Simulation summary

- rhombohedral In2Sb2S3Te3 (space group R-3m, #166), keeping the Bi2Sb2S3Te3 lattice: HSE06+D3(BJ) computed energy band gap 0.0 eV
- monoclinic Pb3S2Se (space group C2/c, #15), (001)-plane biaxial strain: -2.4%: HSE06 hybrid DFT computed energy band gap 0.4 eV
- 2H-YCuO2 (space group P63/mmc): HSE06 hybrid DFT computed energy band gap 4.0 eV; vs expt.: YCuO2 (phase not stated): optical gap 3.5 eV
- KRbH2I4 (space group I422): HSE06 hybrid DFT computed energy band gap 4.7 eV
- monoclinic CrAs2 (space group C2/m, #12), +4.5% strain along [001], no Poisson relaxation: r2SCAN meta-GGA computed energy band gap 0.0 eV
- tetragonal MgCdSe2 (space group P-4m2, #115), (100)-plane biaxial strain: +0.75%: HSE06 hybrid DFT computed energy band gap 2.3 eV
- orthorhombic Zr2SnGeO8 (space group Cmmm, #65): DSH computed energy band gap 4.5 eV
- hexagonal MnAl5 (space group P-62m, #189), (0001)-plane biaxial strain: +0.5%: r2SCAN meta-GGA computed energy band gap 0.0 eV
- LaAg5F8 (space group I-4m2): r2SCANh+SOC computed energy band gap 2.2 eV
- orthorhombic LaAu2ZnCd (space group F222, #22): WC computed energy band gap 0.0 eV
- monoclinic ScAlN2 (space group P2/m, #10): HISS computed energy band gap 2.5 eV
- tetragonal Ca4SrO5 (space group I4/m, #87): r2SCAN meta-GGA computed energy band gap 4.1 eV